With HSE06-D3(BJ)//r2SCAN+rVV10, we obtain for the etch step (*O)SiF2(CH3) + HF(g) → *OH + SiF3(CH3)(g) (HF breaking the last Si-O back bond) on α-cristobalite SiO2(101) with 4.9 single silanols per nm² (1.63 nm² cell) (remark: not checked against measurements) an adsorption energy before reaction (negative if bound) of -0.54 eV, a reaction energy (from the separated reactants to the separated products) of 0.03 eV, a reaction energy (from the separated reactants to the adsorbed products, before desorption) of -0.31 eV and a desorption energy of the gaseous product of 0.34 eV.
Calculations on the In$_\text{Hf}$–La$_\text{Hf}$ pair in baddeleyite-type hafnia (charge -1, spin 1/2, about C1 symmetry, nucleus: In with 6 O at 2.08 to 2.26 Å, part of the defect, 2.69 Å from the atom with the most spin) with r2SCAN on HSE06 geometries (remark: this charge is never the stable one; the isotropic part lacks core polarization) yield an isotropic ¹¹⁵In hyperfine coupling a of -68.2 MHz and an axial ¹¹⁵In hyperfine coupling b (A∥ = a + 2b) of -1.70 MHz.